GGA-PBEsol run on IrCo3 (Imm2) finished: atomic volume = 11.5 Å^3/atom
LDA (VWN) run on CoNi (P4/mmm), 3 + 3 superlattice finished: magnetic moment per atom = 1.08 μB/atom; vs lab value: Co0.5Ni0.5 (alloy, Fm-3m): saturation moment per atom = 1.14 μB
MACE-MPA-0 (machine-learned potential) run on Co3Pt (I4/mmm) finished: bulk modulus B0 = 226 GPa
r²SCAN run on ScTiRuCo (P4mm) finished: DOS within ~0.4 eV of EF = 0.390 states/eV per atom, spin polarization near EF = 30.41 %, largest local spin magnetic moment μ_spin = 1.184 μB
r²SCAN run on Ga2Al2PAs3 (Pmm2) (remark: doubtful) finished: electron effective mass = 0.18 m_e
PBEsol+DMFT run on full-Heusler FeCo2Si finished: largest paramagnetic-state d-shell local moment at long times = 2.480 μB, maximum short-time (τ = 0) d-shell moment = 2.694 μB
PET-OMat-S (machine-learned potential) run on Cd5Y (Cmmm) finished: E_form = -0.19 eV per atom
GGA-PBEsol run on HfZrTiRuN4 (Pm), superlattice with a 2 + 2 repeat finished: DOS within ~0.4 eV of EF = 0.262 states/eV per atom